Computed values

A substitutional chlorine impurity in diamond cubic Si (charge 0, spin 1/2, about C1 symmetry, nucleus: Si with 3 Si at 2.31 Å, 4.35 Å from the atom with the most spin) was studied in r2SCAN on HSE06 geometries (remark: may be spin-contaminated; rough, as it's sensitive to the k-mesh; the isotropic part lacks core polarization), where its ²⁹Si isotropic hyperfine coupling constant equals 134 MHz and its ²⁹Si dipolar hyperfine coupling T (A∥ = a_iso + 2T) equals 42.2 MHz.
Sulfur incorporated on the carbon sublattice adjacent to magnesium incorporated on the silicon sublattice in 4H-SiC (4H polytype, charge +1, spin 1/2, on the quasi-cubic site of C and the quasi-cubic site of Si, about C1 symmetry, nucleus: Si with 4 C at 1.87 to 1.91 Å, 1.87 Å from the atom with the most spin) was studied in HSE06 (remark: the isotropic part lacks core polarization), where its ²⁹Si isotropic hyperfine coupling constant equals 25.3 MHz and its ²⁹Si dipolar hyperfine coupling T (A∥ = a_iso + 2T) equals 0.37 MHz.